{"compound": "PbAu2P2", "space_group": "Cmcm, #63", "system": "-1.5% biaxial strain in the (010) plane", "method": "PET-OMat-S (machine-learned potential)", "elastic strain energy [meV atom⁻¹]": 4.635, "avg. in-plane stress (+ = tension) [GPa]": -2.315}
{"compound": "Zr3Si3P8", "space_group": "P-6, #174", "method": "GGA-PBEsol", "ΔE_f [eV per atom]": -0.2}
{"compound": "Ba2SrTi3O9", "space_group": "Pm", "method": "r²SCAN", "remark": "doubtful", "hole effective mass (harmonic mean over directions) [m0]": 1.383}
{"compound": "w-boron nitride", "system": "+3% biaxial strain in the (0001) plane", "method": "PBE+D3(BJ)", "elastic strain energy [meV atom⁻¹]": 32.83, "avg. in-plane stress (+ = tension) [GPa]": 27.85}
{"compound": "MoWNb2Se8", "space_group": "Imm2, #44", "method": "PBE+D3(BJ)", "unit cell dimension a [Å]": 3.349, "b [Å]": 25.26, "lattice constant c [Å]": 5.802, "ρ [g/cc]": 7.427, "⟨d_NN⟩ [Å]": 2.562, "min. W–1NN distance [Å]": 2.541}
{"compound": "BiSb3S6", "system": "2D sheet", "method": "HSE06@PBE", "remark": "doubtful", "valence band maximum below the vacuum level [eV]": 6.4}
{"compound": "Sn2Mn3Ti3", "space_group": "P-6m2, #187", "method": "SevenNet-l3i5 (machine-learned potential)", "ΔE_f [eV per atom]": -0.2}
{"compound": "zincblende hafnium(IV) carbide", "method": "WC", "mean atomic volume [Å³ per atom]": 16}
{"compound": "VTiO4", "space_group": "P2_1/m, #11", "system": "-1.5% biaxial strain in the (100) plane", "method": "PBE+U", "maximum local spin moment [μB]": 1.004}
{"compound": "Al3S4", "space_group": "Fd-3m", "system": "+3.38% shear strain between [001] and [110]", "method": "vdW-DF-C09", "DOS near E_F (about ±0.4 eV) [states/eV per atom]": 0.231, "elastic strain energy [meV atom⁻¹]": 1.826, "τ [GPa]": 0.906}
{"compound": "Bi2Fe2CuAu", "space_group": "P-4m2, #115", "method": "MACE-MPA-0 (machine-learned potential)", "remark": "doubtful: it relaxed to a cell whose proportions differ from the given one's by over 8%", "C44 [GPa]": 31.69}
{"compound": "Sn3Ge3Si2", "space_group": "Pmm2", "system": "-1% uniaxial strain along [010]", "method": "GGA-PBEsol", "unit cell dimension a [Å]": 4.176, "b [Å]": 4.181, "lattice constant c [Å]": 11.98, "ρ [g/cc]": 5.003, "⟨d_NN⟩ [Å]": 2.533, "min. Si–1NN distance [Å]": 2.465}